Computed values

According to r2SCAN, the (10-10) surface of Rh4Fe3 (R-3) has a surface formation energy of 2.3 J m⁻².

According to r²SCAN+rVV10, the (211) surface of SnHgK2Te4 (I-42m) has a surface formation energy of 0.4 J m⁻².

According to r2SCAN, the (01-12) surface of yttrium carbodiimide (R-3c) has a surface formation energy of 0.5 J m⁻².

At the r2SCAN level, the (01-15) surface of Co2Mn2Si (R-3m) shows a surface formation energy of 2.1 J m⁻².

According to r2SCAN, the (10-14) surface of FeMn3 (R-3m) has a surface formation energy of 1.9 J m⁻².

At the r2SCAN level, the (-111) surface of CsK4BaMg8Ga8(NO)F48·2H2O (P1) (remark: may be polar) shows a surface formation energy of 0.5 J m⁻².

According to r2SCAN, the (001) surface of Sc3GeSe2 (Immm) has a surface formation energy of 0.9 J m⁻².

At the r2SCAN level, the (001) surface of Al6Fe3MoSi2 (C222) (remark: may be polar) shows a surface formation energy of 1.5 J m⁻².